* HfZrO<sub>4</sub> [Pc], (Sc<sub>Hf</sub> + H<sub>i</sub>) complex, polar orthorhombic phase, Hf and Zr in alternate (001) planes, charge +1, spin 1/2, about C1 symmetry, nucleus: Zr with 7 O at 2.02 to 2.28 Å, 2.28 Å from the atom with the most spin: HSE (remark: the isotropic part is numerically unsure by about 3 MHz; the isotropic part lacks core polarization) ⁹¹Zr isotropic hyperfine coupling constant 7.73 MHz
* hydroxylated wurtzite ZnO(0001), with 5.6 bridging OH per nm², C atom (in C4H10Al; bonded to 3 H and C; 1.5 Å above the adsorbate-free surface's top heavy atom) of reacted AlEt3 (split into C4H10Al (on O) and C2H5 (on Zn)), coverage 0.92 per nm²: HSE06 ΔSCF on r²SCAN+rVV10 geometries (remark: its lab check passed, but had no case like this; the slab has an unscreened polarization field; the slab's own field lowers the top's lines by roughly 0.2 eV against the substrate's; other products may be lower) C 1s binding energy (referenced to the vacuum level of the adsorbate-free surface, calibrated to one measured line) 288.12 eV
* one F atom replacing one O atom in a-Ga<sub>2</sub>O<sub>3</sub>, at the oxygen site whose three bonds to gallium measured 1.82, 1.91 and 1.95 Å before defect formation: HISS (remark: a learned potential made the glass; not checked against measurements; one site in one model) Fermi level, counted upwards from the conduction band minimum, at which the ion takes two electrons and parts into a neutral O vacancy and a distant ion (charge +1) -0.20 eV
* RuF5* → RuF4* + F* on Ru(0001) already carrying 13.8 × 10¹⁴ Al adatoms/cm², supercell area of 1.02 nm²: optB88-vdW//rev-vdW-DF2 (remark: the same calculation in rev-vdW-DF2 missed its lab check on clean surfaces' barriers; further bonds break past the saddle) transition-state energy relative to the gas-phase reactant -6.97 eV, transition-state destabilization relative to the clean surface, both energies referenced to the gas (positive = less stable) -2.74 eV
* the reaction WOF4* + Si* → WOF3* + SiF* on Si-terminated tetragonal WSi2(112) precovered with 12.9 O per nm², 1.24 nm² cell: harmonic transition-state theory on rev-vdW-DF2 (remark: this method missed its lab check on clean surfaces' barriers; the surface itself rearranges; the layer rearranges into a higher form than its reference, and a lower one may exist; the barrier may be too high, as the path starts above the reactants' lowest state; may include a further rebuilding of the surface) log10 of the backward rate constant in site⁻¹ s⁻¹ at 300 °C and unit coverages -11.0
* CuAu-I ordered InGaAs<sub>2</sub>, Br<sub>i</sub>, chemically ordered alloy, most stable configuration on the diffusion path: r²SCAN (remark: a rival form or path lies close; not checked against measurements) lowest eigenvalue of the elastic dipole tensor in charge state +1, with the Fermi level at the VBM (positive for lattice expansion) 6.8 eV, elastic dipole P<sub>mid</sub> (intermediate eigenvalue, positive for outward expansion of the crystal), charge +1, E<sub>F</sub> = VBM 7.1 eV, largest principal elastic dipole component, q = +1, Fermi level referenced to and set at the VBM (positive sign for lattice dilation) 23.0 eV
* Si<sub>2</sub>N<sub>2</sub>O, struck N lattice atom, sinoite lattice with c < b < a, 3-fold Si-coordinated site, cell size 200 atoms, temperature 0 K, knock-on direction ca. 3° from antiparallel to a site-to-neighbour bond, 60° off the vector to a bonded neighbour, 14° off the c axis, N atom 2.5 Å ahead with a lateral offset of 1.1 Å, one simulation with 15.7 eV transferred to the struck atom: RPBE on r²SCAN geometries (remark: not checked against measurements) excess energy of the relaxed damaged cell over the undamaged cell 7.98 eV
* Sb5 cluster on Rh(111), most stable cluster geometry obtained, surface reaction not included: RPBE (remark: the same calculation in r2SCAN+rVV10 missed its lab check) energy released per atom when isolated adatoms aggregate into the cluster (positive if exothermic) -0.08 eV, E<sub>detach</sub> (one atom to an isolated adatom) -0.18 eV, E<sub>b</sub>/n relative to isolated gas-phase atoms (positive = bound) 3.90 eV, fragmentation energy into adsorbed clusters of 3 and 2 atoms -0.32 eV